Simulation summary

Task: estimate the WC result for Y3ZnN (No. 123).
Answer: formation energy -0.83 eV/atom

Task: estimate the mBEEF result for Nb2MoWSe10 (P-4m2) (remark: doubtful: it includes the strain energy of another functional's geometry).
Answer: formation energy -0.15 eV/atom